Calculated properties

compound	functional	remark	result
B6O (0001) (R-3m)/Sr3V2O8 (0001) (R-3m) interface	r2SCAN+rVV10	-	interfacial work of separation 2.16 J m-2; shortest distance across the interface 1.39 angstrom; interface dipole potential step ΔV 3.28 eV
TmIn3 (100) (Pm-3m)/ZnSe2 (100) (Pa-3) interface	r2SCAN+rVV10	this method failed a lab check: work of separation	interfacial work of separation 2.21 J m-2
I4/mmm Pa(110) on C2/m Ga2O3(100)	r2SCAN+rVV10	this method failed a lab check: work of separation	interfacial work of separation 1.81 J m-2
CdSnP2 (101) (I-42d)/Si3N4 (11-20) (P6_3/m) interface	r2SCAN+rVV10	-	interfacial work of separation 1.76 J m-2; shortest distance across the interface 1.74 angstrom; interface dipole potential step ΔV -3.19 eV
PrH2 (110) (Fm-3m)/PrPt2 (110) (Fd-3m) interface	r2SCAN+rVV10	-	interfacial work of separation 2.39 J m-2; shortest distance across the interface 1.71 angstrom; contact potential difference V_CPD -1.74 eV
HfH2 (112) (I4/mmm)/RbHgF3 (100) (Pm-3m) interface	r2SCAN+rVV10	this method failed a lab check: work of separation	interfacial work of separation 3.85 J m-2
Fm-3m YP(100) on C2/m CuAl(001)	r2SCAN+rVV10	-	interfacial work of separation 1.73 J m-2; shortest distance across the interface 2.36 angstrom; contact potential difference V_CPD -0.46 eV
K (110)/Ti-terminated Ti3AlC2 (0001)	r2SCAN+rVV10	-	interfacial work of separation 1.05 J m-2; min(W_sep, 2γ_metal) 0.26 J m-2; wetting angle 0 degrees; interfacial separation 3.37 angstrom